When the (10-14) surface of Au2TbLa3As4 (#166) is calculated with r²SCAN, the electron work function is 3.83 eV.

We ran r²SCAN on the (1 0 0) surface of Sn14In4Fe14Mn4Sc3 (#38) and found that its r²SCAN ΔE_ads(F) is -1.01 eV.

We ran r2SCAN+rVV10, averaged at 300 K on Mg2CdO3 (P-3m1) and found that its average hole effective mass is 1.88 m_0.

When AlB12C6N10 (#38) is calculated with r²SCAN, the energy above the lowest-energy combination of other phases is 90 meV atom⁻¹, the cohesive energy (E_coh) is 6.81 eV/atom and the DOS at EF is 0.00 per eV per atom.

When GaTe (#160) is calculated with r²SCAN, the magnetization M is 0.00 μ_B/atom.

When Ir4Ni2Sr2CsGe2Si2As2 (#139) is calculated with r²SCAN, the rigidity modulus is 49 GPa and the modulus of elasticity in tension is 120 GPa.

When GaYNaSbO6 (#7) is calculated with r2SCAN+rVV10, the rigidity modulus is 86 GPa and the modulus of elasticity in tension is 221 GPa.

When monoclinic TiLi2O3 is calculated with r²SCAN, the theoretical density is 3.46 g/cc, the energy above the lowest-energy combination of other phases is -56 meV atom⁻¹ and the cohesive energy (E_coh) is 5.60 eV/atom. In the lab, it shows a density of 3.411 g/cm³ (β, ceramic, biphasic sample, nominal 90 mol% TiLi2O3 in Li4SiO4, XRD Rietveld refinement).